DFT results

* TlZnCl<sub>3</sub> [Cc], neutral V<sub>Cl</sub> center (site 1 of 3), 30-atom supercell: r2SCAN meta-GGA computed widest band gap in the vicinity of the Fermi level 2.127 eV, computed gap between the highest occupied and lowest unoccupied levels 1.213 eV
* K<sub>2</sub>YBiS<sub>4</sub> [P2/m]: HSE06 hybrid DFT computed widest band gap in the vicinity of the Fermi level 2.823 eV, computed gap between the highest occupied and lowest unoccupied levels 2.823 eV
* SnGe<sub>3</sub>Si<sub>6</sub> [Imm2]: HSE06 hybrid DFT computed widest band gap in the vicinity of the Fermi level 0.603 eV, computed gap between the highest occupied and lowest unoccupied levels 0.603 eV
* Cd<sub>2</sub>Zn<sub>3</sub>S<sub>2</sub>Se<sub>3</sub> [Imm2], In<sub>Zn</sub> center (next to 2 S and 2 Se), 1 out of 9: BLYP (remark: doubtful: the moment doesn't fit the electron count, so bands are partly filled on this k-mesh) computed widest band gap in the vicinity of the Fermi level 0.832 eV, computed gap between the highest occupied and lowest unoccupied levels 0.000 eV
* CdSnSiO<sub>5</sub> [C2/c], Al<sub>Si</sub> center, 1 out of 4: BLYP computed widest band gap in the vicinity of the Fermi level 2.288 eV, computed gap between the highest occupied and lowest unoccupied levels 0.000 eV
* alpha-As2Te3 [C2/m]: LC-ωPBE computed widest band gap in the vicinity of the Fermi level 4.676 eV, computed gap between the highest occupied and lowest unoccupied levels 4.676 eV [experiment: band gap 1.0 eV (monoclinic, 0 K)]
* CdZnGeO<sub>4</sub> [Cm]: DD-PBE0 computed widest band gap in the vicinity of the Fermi level 2.706 eV, computed gap between the highest occupied and lowest unoccupied levels 2.706 eV
* IGZO [R3m], Ca<sub>In</sub> center, 1 out of 4: DD-RSH-CAM computed widest band gap in the vicinity of the Fermi level 3.403 eV, computed gap between the highest occupied and lowest unoccupied levels 0.000 eV, total magnetic moment per cell 1 Bohr magnetons, largest local spin magnetic moment μ<sub>spin</sub> 0.123 Bohr magnetons [experiment: undoped InGaZnO4 (R-3m): band gap 3.5 eV (single crystal)]
* MgCd<sub>5</sub>S<sub>6</sub> [R3], neutral Cd<sub>i</sub> center, 24-atom supercell: r²SCAN+D3(BJ) computed widest band gap in the vicinity of the Fermi level 1.293 eV, computed gap between the highest occupied and lowest unoccupied levels 1.293 eV
* AgNCO [P2<sub>1</sub>/m], Sn<sub>N</sub> center, 1 out of 8: r²SCANh (remark: doubtful) computed widest band gap in the vicinity of the Fermi level 1.239 eV
* Pb₆SSeTe₄ [P1], aluminum substituting for lead (next to 2 S and 4 Te), on 1 of 18 sublattice sites: BLYP computed widest band gap in the vicinity of the Fermi level 0.830 eV, computed gap between the highest occupied and lowest unoccupied levels 0.000 eV
* ScNi2AsO6 [R3], neutral Ni vacancy (site 2 of 2), 40-atom cell: HSE06 hybrid DFT computed widest band gap in the vicinity of the Fermi level 1.124 eV, computed gap between the highest occupied and lowest unoccupied levels 0.803 eV, total magnetic moment per cell 0.000 Bohr magnetons, largest local spin magnetic moment μ<sub>spin</sub> 1.712 Bohr magnetons
* La<sub>4</sub>MnOS<sub>6</sub> [P6<sub>3</sub>mc]: HSE06 hybrid DFT (remark: not the ground state) computed widest band gap in the vicinity of the Fermi level 3.069 eV, computed gap between the highest occupied and lowest unoccupied levels 3.069 eV, largest local spin magnetic moment μ<sub>spin</sub> 4.509 Bohr magnetons
* ilmenite NiTiO3 [R-3], Bi substituting for Ti, 25% Bi: HSE06 hybrid DFT (remark: not the ground state) computed widest band gap in the vicinity of the Fermi level 2.365 eV, computed gap between the highest occupied and lowest unoccupied levels 0.095 eV, total magnetic moment per cell 7 Bohr magnetons, largest local spin magnetic moment μ<sub>spin</sub> 1.710 Bohr magnetons
* In<sub>3</sub>SbS<sub>6</sub> [P2<sub>1</sub>/m]: B3LYP computed widest band gap in the vicinity of the Fermi level 2.689 eV, computed gap between the highest occupied and lowest unoccupied levels 2.689 eV
* strontium gallate [I-42d], neutral V<sub>Sr</sub> center, 28-atom supercell: DD-r²SCANH (remark: doubtful: the run may have ended in a false, metastable or unconverged electronic or spin state) computed widest band gap in the vicinity of the Fermi level 3.902 eV, computed gap between the highest occupied and lowest unoccupied levels 0.000 eV [experiment: undoped SrGa2O4 (phase not stated): optical gap 4.7 eV (optical absorption)]
* geikielite (magnesium titanate) [R-3], Ag<sub>Mg</sub> center, 1 out of 8: HSE06 hybrid DFT computed widest band gap in the vicinity of the Fermi level 2.600 eV, computed gap between the highest occupied and lowest unoccupied levels 1.265 eV, total magnetic moment per cell 1 Bohr magnetons, largest local spin magnetic moment μ<sub>spin</sub> 0.528 Bohr magnetons [experiment: undoped MgTiO3 (geikielite, R-3): band gap 3.7 eV]
* W<sub>3</sub>MoS<sub>7</sub>Se [Pm]: HSE06 hybrid DFT computed widest band gap in the vicinity of the Fermi level 1.313 eV, computed gap between the highest occupied and lowest unoccupied levels 1.313 eV
* MgCd<sub>5</sub>S<sub>2</sub>Te<sub>4</sub> [Cm], neutral Mg<sub>i</sub> center, 24-atom supercell: GGA-PBEsol computed widest band gap in the vicinity of the Fermi level 0.587 eV, computed gap between the highest occupied and lowest unoccupied levels 0.587 eV
* Mg3ZnO4 [Cm], Au substituting for Mg (site 1 of 3), 1 in 12: DFT-LDA computed widest band gap in the vicinity of the Fermi level 1.234 eV, computed gap between the highest occupied and lowest unoccupied levels 0.000 eV
* SrTa<sub>2</sub>V<sub>2</sub>O<sub>11</sub> [Cm], Nb<sub>V</sub> center (site 2 of 2), 1 out of 4: r²SCAN50 computed widest band gap in the vicinity of the Fermi level 7.683 eV, computed gap between the highest occupied and lowest unoccupied levels 7.683 eV
* BaSr2MoN4 [Pmn21], O substituting for N (site 1 of 3), 1 in 16: HSE06 hybrid DFT computed widest band gap in the vicinity of the Fermi level 2.067 eV, computed gap between the highest occupied and lowest unoccupied levels 0.941 eV, total magnetic moment per cell 1 Bohr magnetons, largest local spin magnetic moment μ<sub>spin</sub> 0.330 Bohr magnetons
* CoSi<sub>31</sub> [P1], dopants on mutually distant sites: HSE06 hybrid DFT (remark: doubtful) computed widest band gap in the vicinity of the Fermi level 0.365 eV, computed gap between the highest occupied and lowest unoccupied levels 0.365 eV
* Ti<sub>2</sub>Pt<sub>2</sub>GeSi [R3m]: DD-RSH-CAM computed widest band gap in the vicinity of the Fermi level 1.468 eV, computed gap between the highest occupied and lowest unoccupied levels 1.468 eV
* MgHg<sub>2</sub>Zn<sub>2</sub>Te<sub>5</sub> [Cm], neutral Zn<sub>Hg</sub> center (site 1 of 2), 30-atom supercell: HSE06 hybrid DFT computed widest band gap in the vicinity of the Fermi level 1.156 eV, computed gap between the highest occupied and lowest unoccupied levels 1.156 eV
* Cs<sub>4</sub>AuH<sub>3</sub> [Pmmm], Hg<sub>Au</sub> center, 1 out of 4: DFT-LDA computed widest band gap in the vicinity of the Fermi level 1.056 eV, computed gap between the highest occupied and lowest unoccupied levels 0.000 eV
* YCuS<sub>2</sub> [P2<sub>1</sub>2<sub>1</sub>2<sub>1</sub>], Sb<sub>S</sub> center (site 1 of 2), 1 out of 16: r2SCAN meta-GGA computed widest band gap in the vicinity of the Fermi level 0.668 eV, computed gap between the highest occupied and lowest unoccupied levels 0.000 eV
* zinc selenide [Cm], Mg<sub>Zn</sub> center (site 3 of 6), 1 out of 18: DD-RSH-CAM computed widest band gap in the vicinity of the Fermi level 2.913 eV, computed gap between the highest occupied and lowest unoccupied levels 2.913 eV [experiment: undoped ZnSe (phase not stated): band gap 2.82 eV (direct (Γ), extrapolated to 0 K)]
* pyrochlore scandium disilicate, La<sub>Sc</sub> center, 1 out of 8: HSE06 hybrid DFT computed widest band gap in the vicinity of the Fermi level 5.756 eV, computed gap between the highest occupied and lowest unoccupied levels 5.756 eV
* Rb2LiVS4 [Fddd]: HSE06 hybrid DFT computed widest band gap in the vicinity of the Fermi level 2.684 eV, computed gap between the highest occupied and lowest unoccupied levels 2.684 eV
* P<sub>4</sub>N<sub>3</sub>Cl<sub>11</sub> [R3], O<sub>N</sub> center, 1 out of 6: GGA-PBEsol (remark: doubtful) computed widest band gap in the vicinity of the Fermi level 1.447 eV
* KBa2BiO [P2/m], Cl substituting for O, 1 in 6: optB88-vdW computed widest band gap in the vicinity of the Fermi level 0.323 eV, computed gap between the highest occupied and lowest unoccupied levels 0.000 eV